DFT results

Compound  Case  Theory  Remark  Result
non-crystalline SiO2 carrying 4.1 Si-CH3 moieties per nm²  etch step (*O)3Si(CH3) + H2O(g) → (*O)2Si(CH3)(OH) + *OH (H2O breaking the Si-O back bond), reaction site: Si, initial bonds to O: 1.62, 1.64 and 1.67 Å, to C: 1.85 Å, bond broken: 1.62 Å, cell area: 1.45 nm²  HSE06-D3(BJ)//r2SCAN+rVV10  may include the release of crowding strain; one patch of a glass that a learned potential made; one site of one small amorphous model  computed gap between the highest occupied and lowest unoccupied levels of the thin slab with adsorbed products, including surface states 6.85 eV
Si(100)-(2×1):H with one H per dimer atom  etch step (*O)(*Si)(*SiH)SiH + H(g) → (*O)(*SiH)SiH2 + *Si• (H• breaking the Si-Si back bond; O inserted in one of its back bonds), supercell cross-section 1.18 nm²  HSE06-D3(BJ)//r2SCAN+rVV10  its k-points omit Γ, so the gap may be too wide  computed pre-reaction bandgap of the thin slab with surface states 2.29 eV; E_HOMO − E_vac of the slab before reaction -5.60 eV; pre-reaction lowest unoccupied energy level of the slab with respect to vacuum -3.31 eV; computed gap between the highest occupied and lowest unoccupied levels of the thin slab, surface states included, after the step and loss of any gaseous product 1.34 eV; E_HOMO − E_vac of the slab (after the step, any gaseous product desorbed) -4.99 eV; lowest unoccupied energy level of the slab relative to vacuum after the reaction step and removal of any gaseous product -3.66 eV